First-principles data

Calculations on AgGa2AsSe2 (space group I-4m2) with r²SCAN yield a cell parameter a of 3.987 Å, a c of 18.29 Å, a ρ of 5.485 g/cm^3 and a ⟨dNN⟩ of 2.478 Å.
Calculations on ZrAuZn2 (space group F-43m) with r²SCAN yield a cell parameter a of 6.469 Å, a ρ of 10.28 g/cm^3 and a ⟨dNN⟩ of 2.801 Å.
Calculations on ordered BiSbSe0.5S0.5Te2 (space group P2/m) with r²SCAN+D3(BJ) yield a cell parameter a of 7.328 Å, a lattice parameter b of 4.228 Å, a c of 10.43 Å, a ρ of 6.786 g/cm^3, a ⟨dNN⟩ of 2.974 Å and a ∠(a, c) of the conventional cell of 103.6 degrees.
Calculations on Ti3VC2Sb2 (space group P3m1) with r²SCAN yield a cell parameter a of 3.236 Å, a c of 12.83 Å, a ρ of 6.598 g/cm^3 and a ⟨dNN⟩ of 2.309 Å.
With HSE, we obtain for LiSb3O4Cl2 (space group Amm2) (+3% biaxial strain in the (100) plane) a cell parameter a of 5.264 Å, a lattice parameter b of 5.450 Å, a c of 12.18 Å, a ρ of 4.820 g/cm^3, a ⟨dNN⟩ of 2.318 Å and a shortest Li–X distance (X in the first shell) of 2.075 Å.
With r²SCAN, we obtain for Ge3Si11 (space group R3m) a cell parameter a of 3.881 Å, a c of 66.48 Å, a ρ of 3.027 g/cm^3 and a ⟨dNN⟩ of 2.364 Å.
With r²SCAN, we obtain for AgCuAl2Te4 (space group I-42m) a cell parameter a of 6.092 Å, a c of 12.47 Å, a ρ of 5.279 g/cm^3 and a ⟨dNN⟩ of 2.618 Å.
Calculations on MgZn5O6 (space group P31m) with r²SCAN yield a cell parameter a of 5.612 Å, a c of 5.196 Å, a ρ of 5.240 g/cm^3 and a ⟨dNN⟩ of 1.968 Å.
Calculations on ordered SnGe1.5Si0.5N4 (space group R3m) (-1.5% uniaxial strain along [0001]) with r²SCAN yield a cell parameter a of 5.963 Å, a c of 14.52 Å, a ρ of 6.637 g/cm^3, a ⟨dNN⟩ of 1.928 Å, a shortest Sn–X distance (X in the first shell) of 2.003 Å and a longest Sn bond length in the first coordination shell of 2.134 Å.
With r²SCAN, we obtain for KBa2TlI6 (space group R3) a cell parameter a of 8.870 Å, a c of 23.14 Å, a ρ of 4.042 g/cm^3 and a ⟨dNN⟩ of 3.455 Å.
With GGA-PBEsol, we obtain for Ba4PtPd (space group C2/m) a cell parameter a of 16.56 Å, a lattice parameter b of 4.504 Å, a c of 7.809 Å, a ρ of 5.494 g/cm^3, a ⟨dNN⟩ of 3.075 Å and a ∠(a, c) of the conventional cell of 118.0 degrees.
Calculations on ordered CuInS0.5Te1.5 (space group C2) with r²SCAN yield a cell parameter a of 13.54 Å, a lattice parameter b of 6.050 Å, a c of 6.068 Å, a ρ of 5.762 g/cm^3, a ⟨dNN⟩ of 2.469 Å and a ∠(a, c) of the conventional cell of 116.5 degrees.
Calculations on Na2LiInBr2Cl4 (space group P1) (+1.6% uniaxial strain along [100]) with r²SCAN yield a cell parameter a of 6.821 Å, a lattice parameter b of 6.734 Å, a c of 7.664 Å, a ρ of 2.916 g/cm^3, a ⟨dNN⟩ of 2.597 Å and a shortest Br–X distance (X in the first shell) of 2.634 Å.
With r²SCAN, we obtain for CaMgAl (space group P4/nmm) (at 2 GPa) a cell parameter a of 4.317 Å, a c of 8.055 Å, a ρ of 2.022 g/cm^3, a ⟨dNN⟩ of 2.993 Å and a ⟨dNN⟩ (Al site, 9-fold coordination) of 3.068 Å.
With r²SCAN, we obtain for LaCo2NiC (space group P4/mmm) a cell parameter a of 3.919 Å, a c of 4.157 Å, a ρ of 8.516 g/cm^3, a ⟨dNN⟩ of 2.146 Å and a mean bond length at the La site for 12-fold coordination of 2.828 Å.
Calculations on CoNiCu (space group Imm2) with r²SCAN yield a cell parameter a of 2.468 Å, a lattice parameter b of 3.592 Å, a c of 7.392 Å, a ρ of 9.184 g/cm^3 and a ⟨dNN⟩ of 2.451 Å.
With r²SCAN, we obtain for ordered Ga0.2Al0.8P0.2As0.8 (space group Imm2) (at 6 GPa) a cell parameter a of 3.897 Å, a lattice parameter b of 19.49 Å, a c of 5.508 Å, a ρ of 4.037 g/cm^3 and a ⟨dNN⟩ of 2.370 Å.
With r²SCAN, we obtain for Hg2SnTe2Se2 (space group P2) (at 6 GPa) a cell parameter a of 5.887 Å, a lattice parameter b of 5.737 Å, a c of 5.880 Å, a ρ of 7.801 g/cm^3, a ⟨dNN⟩ of 2.615 Å and a ⟨dNN⟩ (Hg site, 4-fold coordination) of 2.689 Å.
Calculations on GaAlBAs3 (space group P3m1) with r²SCAN yield a cell parameter a of 3.808 Å, a c of 9.463 Å, a ρ of 4.642 g/cm^3, a ⟨dNN⟩ of 2.269 Å, a shortest Al–X distance (X in the first shell) of 2.387 Å and a longest Al bond length in the first coordination shell of 2.436 Å.
With r²SCAN, we obtain for CaHfGeO5 (space group C2/c) (+1% biaxial strain in the (001) plane) a cell parameter a of 6.897 Å, a lattice parameter b of 9.195 Å, a c of 7.424 Å, a ρ of 5.736 g/cm^3, a ⟨dNN⟩ of 1.882 Å and a shortest Ca–X distance (X in the first shell) of 2.244 Å.
With r²SCAN, we obtain for Ba2LaTaSe6 (space group R-3) a cell parameter a of 7.734 Å, a c of 17.88 Å, a ρ of 5.747 g/cm^3 and a ⟨dNN⟩ of 2.749 Å.
Calculations on TaVGa2 (space group Amm2) (+1.6% biaxial strain in the (001) plane) with r²SCAN yield a cell parameter a of 3.785 Å, a lattice parameter b of 3.372 Å, a c of 9.768 Å, a ρ of 9.891 g/cm^3, a ⟨dNN⟩ of 2.496 Å and a shortest V–X distance (X in the first shell) of 2.565 Å.
With r²SCAN+D3(BJ), we obtain for ScSbSe3 (space group P2_1/m) (+1% uniaxial strain along [100]) a cell parameter a of 7.066 Å, a lattice parameter b of 3.878 Å, a c of 9.600 Å, a ρ of 5.096 g/cm^3, a ⟨dNN⟩ of 2.676 Å and a shortest Sc–X distance (X in the first shell) of 2.699 Å.
With r²SCAN, we obtain for ScTiZr6Cu4 (space group I4mm) (-1.2% biaxial strain in the (001) plane) a cell parameter a of 4.429 Å, a c of 22.67 Å, a ρ of 6.679 g/cm^3, a ⟨dNN⟩ of 2.806 Å, a shortest Sc–X distance (X in the first shell) of 2.697 Å and a longest Sc bond length in the first coordination shell of 2.697 Å.